When Na2BaTa2O7 (I4/mmm, #139) is calculated with r2SCAN, the theoretical smallest direct band-gap energy E_g,dir is 2.90 eV and the theoretical band gap with SOC is 2.54 eV.

When WO3 (P21/c) is measured, the smallest direct gap is 3.5 eV (direct optical gap, photoelectrochemical) and the band gap is 2.76 eV. When WO3 (Cmcm, #63) is calculated with GW (G₀W₀@r2SCAN), the theoretical smallest direct band-gap energy E_g,dir is 3.11 eV, the quasiparticle weight at the valence band maximum is 0.73, the renormalisation factor Z at the conduction-band minimum is 0.79, the theoretical band gap with SOC is 2.88 eV and the theoretical min. direct gap (incl. SOC) is 3.09 eV.

When EuAgBi (P63/mmc, #194) is calculated with r2SCAN+rVV10, the average interband ε₂ between 800 and 2500 nm is 11.

When Mn2Ni3Ge (R-3m) is calculated with r2SCAN, the distance between the nearest nickel and germanium atoms is 2.33 Å and the closest Mn–Mn contact distance is 2.74 Å.

When cubic perovskite CsCdBr3 is calculated with r2SCAN+rVV10, the Pugh's ductility index (B/G) is 2.06, the longitudinal wave velocity is 3.30 km/s, the sound velocity v_T (shear mode) is 1.79 km/s, the average elastic wave velocity v_m is 2.00 km/s, the Debye temperature is 185 K and the κ_L,min is 0.37 W m-1 K-1.

When C7H8CuIN2O (P-1, #2) is calculated with r2SCAN+rVV10, the electric field gradient V_zz at Cu is -6.05 ×10²¹ V/m², the Cu-site field-gradient asymmetry parameter is 0.14, the Cu NQCC (absolute value) is 32.2 MHz, the highest NQR transition frequency for Cu is 16.1 MHz, the electric field gradient V_zz at O is 20.6 ×10²¹ V/m² and the O-site field-gradient asymmetry parameter is 0.74.

When C8H2O4F4·2H2O (P21/c) is calculated with r2SCAN+rVV10 shifted to the HSE06 gap, the threshold energy for direct absorption of 1 per micrometer is 4.12 eV, the theoretical excess of the optical onset over the energy gap is 0.11 eV, the threshold energy for direct absorption of 10 per micrometer is 4.16 eV, the absorption coefficient at 589 nm from direct transitions is 0.00 per μm and the photovoltaic efficiency limit of a 0.5 μm film from direct optical transitions is 0.0 %.

We ran r2SCAN on Fe5Pd6Au (Immm, #71) and found that its mean atomic volume is 14.2 Å3/atom.